Computed values

When an ordered monolayer of the thiol C6H6S (R-SH → RS* + H*, R = phenyl, H* on a surface anion) on bare m-HfO2(-111) surface (grafting density 4.58 molecules/nm², 2 per simulation cell) is calculated with rev-vdW-DF2 (remark: this kind of calculation missed its lab check; such changes were mostly too negative; protons moved, so the layer isn't quite the equation's product), the coating-induced work function change Δφ from the vacuum level shift under flat-band conditions is -1.15 eV. When an ordered monolayer of the aminosilane C14H16F17NSi (O-H* + R-SiMe2(NMe2) → O-SiMe2R* + HNMe2, R = 1H,1H,2H,2H-perfluorodecyl) on α-quartz SiO2(0001) surface with a geminal silanol density of 9.7 nm⁻² (grafting density 2.44 molecules/nm², 2 per simulation cell) is calculated with optB88-vdW on rev-vdW-DF2 geometries (remark: this kind of calculation missed its lab check; such changes were mostly too negative), the coating-induced work function change Δφ from the vacuum level shift under flat-band conditions is -0.15 eV. When an ordered monolayer of the amine C6H7N (R-NH2 → RNH2*, R = phenyl) on bare α-Al2O3(0001) (3.41 molecules per nm², 2 per cell) is calculated with r2SCAN+rVV10 on rev-vdW-DF2 geometries (remark: this kind of calculation missed its lab check; such changes were mostly too negative), the coating-induced work function change Δφ from the vacuum level shift under flat-band conditions is -1.82 eV. We ran BEEF-vdW on rev-vdW-DF2 geometries on an ordered monolayer of the thiol C8H18S (R-SH → RS* + ½ H2, R = octyl) on bare Cu(111) surface (grafting density 3.64 molecules/nm², 1 per simulation cell) (remark: this kind of calculation missed its lab check; without the metal adatoms that real thiolates bind; such changes were mostly too negative) and found that its work function change upon coating is -0.88 eV. We ran r2SCAN+rVV10 on rev-vdW-DF2 geometries on an ordered monolayer of the thiol C2H6S (R-SH → RS* + H*, R = ethyl, H* on a surface anion) on bare (101)-oriented anatase TiO2 substrate (grafting density 3.45 molecules/nm², 2 per simulation cell) (remark: this kind of calculation missed its lab check; such changes were mostly too negative; protons moved, so the layer isn't quite the equation's product) and found that its coating-induced work function change Δφ from the vacuum level shift under flat-band conditions is -1.60 eV. When an ordered monolayer of the sulfonic acid C8H18O3S (R-SO3H → RSO3* + ½ H2, R = octyl) on bare Mo(110) surface (grafting density 3.58 molecules/nm², 1 per simulation cell) is calculated with r2SCAN+rVV10 on rev-vdW-DF2 geometries (remark: this kind of calculation missed its lab check; such changes were mostly too negative), the work function change upon coating is -2.85 eV. We ran optB88-vdW on rev-vdW-DF2 geometries on an ordered monolayer of the alkene C20H40 (Si-H* + R-CH=CH2 → Si-CH2CH2R*, R = octadecyl) on Si(111), with one H on each top Si atom (5.21 molecules per nm², 2 per cell) (remark: this kind of calculation missed its lab check; such changes were mostly too negative) and found that its coating-induced work function change Δφ from the vacuum level shift under flat-band conditions is -0.92 eV. We ran r2SCAN+rVV10 on rev-vdW-DF2 geometries on an ordered monolayer of the alkyne C14H26 (R-C≡CH → RCC* + ½ H2, R = dodecyl) on bare W(110) surface (grafting density 3.54 molecules/nm², 1 per simulation cell) (remark: this kind of calculation missed its lab check; such changes were mostly too negative) and found that its work function change upon coating is -1.16 eV. We ran r2SCAN+rVV10 on rev-vdW-DF2 geometries on an ordered monolayer of the thiol C2H6S (R-SH → RS* + H*, R = ethyl, H* on a surface anion) on bare m-WO3(001) surface (grafting density 3.69 molecules/nm², 2 per simulation cell) (remark: this kind of calculation missed its lab check; such changes were mostly too negative; protons moved, so the layer isn't quite the equation's product) and found that its coating-induced work function change Δφ from the vacuum level shift under flat-band conditions is -1.98 eV. We ran r2SCAN+rVV10 on rev-vdW-DF2 geometries on an ordered monolayer of the amine C12H27N (R-NH2 → RNH2*, R = dodecyl) on bare Co(0001) (5.44 molecules per nm², 2 per cell) (remark: this kind of calculation missed its lab check; such changes were mostly too negative) and found that its work function change upon coating is -3.31 eV. When an ordered monolayer of the sulfonic acid C4H10O3S (R-SO3H → RSO3* + ½ H2, R = butyl) on bare Ru(0001) (4.54 molecules per nm², 2 per cell) is calculated with optB88-vdW on rev-vdW-DF2 geometries (remark: this kind of calculation missed its lab check; such changes were mostly too negative; noisy by about 0.05 eV), the work function change upon coating is -3.01 eV. When an ordered monolayer of the thiol C18H38S (R-SH → RS* + H*, R = octadecyl, H* on a surface anion) on clean (10-10) facet of GaN (grafting density 4.06 molecules/nm², 2 per simulation cell) is calculated with optB88-vdW on rev-vdW-DF2 geometries (remark: this kind of calculation missed its lab check; such changes were mostly too negative), the coating-induced work function change Δφ from the vacuum level shift under flat-band conditions is -0.86 eV. We ran r2SCAN+rVV10 on rev-vdW-DF2 geometries on an ordered monolayer of the phosphonic acid C10H6F17O3P (R-PO(OH)2 → RPO3H* + ½ H2, R = 1H,1H,2H,2H-perfluorodecyl) on bare Au(111) surface (grafting density 2.29 molecules/nm², 1 per simulation cell) (remark: this kind of calculation missed its lab check; such changes were mostly too negative; without the herringbone reconstruction) and found that its work function change upon coating is 0.78 eV. When an ordered monolayer of the silanetriol C8H20O3Si (O-H* + R-Si(OH)3 → O-Si(OH)2R* + H2O, R = octyl) on 4H-SiC(0001), with one OH on each top Si atom (4.07 molecules per nm², 1 per cell) is calculated with BEEF-vdW on rev-vdW-DF2 geometries (remark: this kind of calculation missed its lab check; on the hexagonally stacked one of this polytype's two terraces; such changes were mostly too negative; the silanes aren't cross-linked), the coating-induced work function change Δφ from the vacuum level shift under flat-band conditions is 0.40 eV.